Computed values

Formula & Symmetry & Functional & Result \\
\hline
Ca$_{3}$InGa$_{3}$ & C2/m & DFT (r2SCAN) & ħω_p (intraband, unscreened) 2.94 eV; lowest of the three principal unscreened plasma energies 2.53 eV; lowest bulk plasmon energy 12.15 eV; −ε$_{1}$/ε$_{2}$ at 633 nm 0.03; absorptance averaged over the solar spectrum in the opaque limit 45 %; light transmittance τ$_{v}$ of a 10 nm layer 25 % \\
Zr$_{2}$FeZn & P4/mmm & DFT (r2SCAN) & ħω_p (intraband, unscreened) 3.93 eV; lowest of the three principal unscreened plasma energies 3.57 eV; lowest bulk plasmon energy 16.09 eV; absorptance averaged over the solar spectrum in the opaque limit 45 %; light transmittance τ$_{v}$ of a 10 nm layer 23 %; hyperbolic spectral bandwidth Δ(ħω) 0.00 eV \\